HISS predicts that the (110) facet of Rh3Co7 (Amm2, no. 38) (7.8 Å slab) has a computed band gap of 0.00 eV.

PET-MAD-S 1.6 (machine-learned potential) gives Bi substituting for Sn in Ag2CuSnS4 (I-4) (1 in 4) a substitution energy of 1.20 eV.

r2SCAN predicts that a Fe(Co) center in Nb3Mo3CoAl (R3, no. 146) (1 of 4 replaced) has a density of states within about 0.4 eV of the Fermi level of 0.835 states/eV per atom, a spin polarisation near the Fermi level of 13.03 %, a net spin moment of the cell of 9.83 μB and a largest spin moment on one atom of 2.666 μB.

r2SCAN gives a neutral Ir interstitial in Sr2ScIr4Ge3 (P-4m2) (30-atom cell) a largest shift of a host atom of 1.187 Å.

HSE06 predicts that the (100) facet of ordered Mg0.5Hg0.25Zn0.25S (I-42m, no. 121) (8.5 Å slab) has a surface energy of 0.95 J/m2.

r2SCAN+D3(BJ) gives ordered NbWS3.5Se0.5 (P1, no. 1) a density of states within about 0.4 eV of the Fermi level of 0.457 states/eV per atom.

r2SCAN gives a neutral C(i) center in Zr4InC2S (P-6m2, no. 187) (32-atom simulation cell) a largest shift of a host atom of 0.199 Å.

vdW-DF-cx gives a Ge(Si) center in FeAl6Si2 (P-62m, no. 189) (1 of 6 replaced) a density of states within about 0.4 eV of the Fermi level of 0.369 states/eV per atom.